Ge2SnSiO8 (Pm, No. 6) by PBEsol → ρ 6.001 g/cm3, average nearest-neighbor distance 1.866 Å, lattice parameter along the a axis 4.440 Å, b lattice parameter 2.923 Å, cell length c 8.957 Å, ∠(a, c) of the conventional cell 90.63 degrees
Ba2Mg (I4/mcm, No. 140) by PBEsol (remark: without LO-TO splitting) → maximum zone-center phonon frequency (no LO-TO splitting) 168 cm⁻¹
MgZnO2 (Cm), Y substituting for Mg (site 1 of 2), 1 in 9 by LDA (remark: doubtful: it includes the strain energy of another functional's geometry) → substitutional energy -0.99 eV
HfSnSSe3 (P3m1), neutral Hf vacancy, 24-atom cell by PBE+D3(BJ) (remark: doubtful) → net magnetic moment of the simulation cell (spin only) 0.339 μB, highest spin magnetic moment among all atomic sites 0.055 μB